Computed values

formula  space group  case  functional  result
rhombohedral ordered Mg₀.₅Zn₀.₅Te  No. 160  (112̄0) surface, 6.6 Å thick film  HSE06@PBE  theoretical smallest direct gap 2.834 eV
orthorhombic ZrWMo₂Si₄  No. 25  -  r2SCAN meta-GGA  lattice constant a 3.180 Å; lattice constant b 7.457 Å; lattice constant c 5.287 Å